Calculations on In2Bi2Te5 (P-3m1) with HSE06+D3(BJ) yield a theoretical band-gap energy of 0.00 eV. Calculations on BaPd₂Sn₂ (C2/m) (under uniaxial strain of +1.6% in the [100] direction) with HSE06 yield a theoretical band-gap energy of 0.00 eV. Calculations on Mg₂ScPd₃ (P4/mmm) with sX-LDA yield a theoretical band-gap energy of 0.00 eV. With HSE06, we obtain for LaAuZn₂Si (Imm2) a theoretical band-gap energy of 0.00 eV. Calculations on MgBe₂P₂ (P-3m1) with r2SCAN yield a theoretical band-gap energy of 1.06 eV. With HSE06, we obtain for Cd₂SnSSe₂ (P3m1) (same cell size and shape as Cd₂ZnSSe₂) a theoretical band-gap energy of 1.04 eV. With r2SCAN, we obtain for In₄N₃Sb (P3m1) (same cell size and shape as In₄N₃As) a theoretical band-gap energy of 0.00 eV. With N12, we obtain for Cs3AuBr2 (I4/mmm) a theoretical band-gap energy of 2.85 eV. With HLE17, we obtain for InAu₂AsSe₄ (P1) a theoretical band-gap energy of 1.26 eV. With DD-r2SCANH, we obtain for lithium hexafluorotitanate (P-31m) ([0001]–[1-100] shear strain: +2.25%) a theoretical band-gap energy of 9.91 eV. Calculations on NbW₂Mo₃ (Amm2) with r2SCAN+SOC yield a theoretical band-gap energy of 0.00 eV. With HISS, we obtain for Y₂PtAg (P4/mmm) a theoretical band-gap energy of 0.00 eV. With HSE06, we obtain for Na₆OPo₂ (P-3m1) a theoretical band-gap energy of 1.40 eV. Calculations on Sn₂S₃Se (P-1) with optB88-vdW yield a theoretical band-gap energy of 0.77 eV. With B1WC, we obtain for Cu₂InGaO₄ (Pnnm) a theoretical band-gap energy of 1.89 eV. Calculations on AgZn₂AlTe₄ (I-42m) (P = 1.5 GPa) with HSEsol yield a theoretical band-gap energy of 2.15 eV. Calculations on LaZnAl (P4/nmm) with HISS yield a theoretical band-gap energy of 0.00 eV. With LDA, we obtain for ZrSiC₂ (R3m) a theoretical band-gap energy of 0.93 eV. Calculations on In₃BP₄ (Pmm2) with HSE12s yield a theoretical band-gap energy of 1.07 eV. Calculations on CuC₂N₂Te₂ (P-1) with PBEsol yield a theoretical band-gap energy of 0.00 eV. Calculations on SnPb₂CGe₂ (I-4m2) with HSE06 yield a theoretical band-gap energy of 0.00 eV. With HSE06, we obtain for Ca4NPTe (Cmcm) a theoretical band-gap energy of 1.54 eV. Calculations on Li₂InGaS₄ (I-4) with HSE06 yield a theoretical band-gap energy of 3.69 eV. Calculations on Ta₄Mo (R-3m) with HISS yield a theoretical band-gap energy of 0.00 eV. With HISS+SOC, we obtain for BaMgAgGe₂ (I-4m2) a theoretical band-gap energy of 0.00 eV. With PBEsol, we obtain for InGa2AlSb2As2 (Amm2) a theoretical band-gap energy of 0.00 eV. Calculations on Sc₃Si₅ (P-62m) with vdW-DF-C09 yield a theoretical band-gap energy of 0.00 eV. Calculations on Li₄Sr₃SnPbN₆ (Cm) with HSE06 yield a theoretical band-gap energy of 2.06 eV. With LDA, we obtain for Cd3Zn5O8 (P3m1) (on the lattice of Mg3Zn5O8) a theoretical band-gap energy of 0.00 eV. Calculations on CaMg₅P₄ (P-3m1) with HSE06 yield a theoretical band-gap energy of 1.97 eV. With TPSSh, we obtain for Al2AsSb (R3m) a theoretical band-gap energy of 1.18 eV. With HSE06, we obtain for HfMnAu4 (C2/m) (+4.5% shear strain between [010] and [100]) a theoretical band-gap energy of 0.00 eV.